Crystal; Space group; Case; Theory; d_min(Au–F), q = +1 [Å]
CaF2; Fm-3m; Au interstitial; DFT (r2SCAN); 2.41